Task: estimate the rev-vdW-DF2 result for the cyclo-C(CH<sub>3</sub>)N(CH<sub>3</sub>)SiN(CH<sub>3</sub>) adsorption structure on Co(0001).
Answer: net Bader charge on the adsorbate -0.18 e, work function change on adsorption (one adsorbate per 0.85 nm²) -1.37 eV and highest harmonic wavenumber of the adsorbate 3032 cm-1

Task: estimate the r2SCAN+rVV10 result for WCl6 adsorbed on TiN(111), with a full layer of NH in the places of the next N (coverage 1.08 per nm², intact) (remark: an idealized termination).
Answer: net Bader charge on the adsorbate -0.86 e, work function change on adsorption 3.26 eV and magnitude of the adsorbate's Hirshfeld spin moment 0.99 μB